Computed values

We ran HSE on Ni2PdSi4 (space group R-3m, No. 166) (remark: doubtful) and found that its electronic DOS in a window of about ±0.4 eV centered on the Fermi energy is 0.207 states/eV per atom.
When As substituting for O (site 2 of 3) in Ba6O5F (space group C2/m) (1 in 15) is calculated with r²SCAN, the cell parameter a is 6.918 Å, the b lattice parameter is 11.93 Å, the length of lattice vector c is 6.879 Å, the ⟨dNN⟩ (dopant site, 6-fold coordination) is 3.020 Å and the relative change in volume per atom is 4.911 %.
We ran r²SCAN on Ga5As3Te3 (space group Pmm2) and found that its electronic DOS in a window of about ±0.4 eV centered on the Fermi energy is 0.041 states/eV per atom.
When Ti5Rh4Pd (space group P4/mmm) is calculated with GGA-PBEsol, the electronic DOS in a window of about ±0.2 eV centered on the Fermi energy is 1.233 states/eV per atom, the arithmetic mean of the Voigt and Reuss shear moduli is 51.56 GPa, the Young's modulus (Voigt–Reuss–Hill average) is 142.4 GPa, the elastic stiffness coefficient c11 is 273.1 GPa, the elastic stiffness coefficient c12 is 139.7 GPa and the elastic stiffness coefficient c13 is 177.7 GPa.
We ran r²SCAN on the (10-11) surface of Cu2Sb3 (space group R-3c) (8.4 Å film) (remark: doubtful: it includes the strain energy of another functional's geometry) and found that its surface energy is 0.53 J m-2.
When Mn substituting for Ti in TiSi2 (space group C2/c) (1 in 10) is calculated with HSE, the electronic DOS in a window of about ±0.4 eV centered on the Fermi energy is 0.211 states/eV per atom, the spin polarization near EF is -0.06 %, the net magnetic moment of the simulation cell (spin only) is 3.848 μ_B and the maximum local spin moment is 3.613 μ_B.
We ran HSE on V7Pd (space group Im-3m) and found that its cell volume per atom is 13.1 Å³ per atom.
We ran GGA-PBEsol on the (1 1 0) surface plane of FeHfMgSc (space group P4mm, No. 99) (4.3 Å thick layer) and found that its electronic DOS in a window of about ±0.2 eV centered on the Fermi energy is 0.922 states/eV per atom.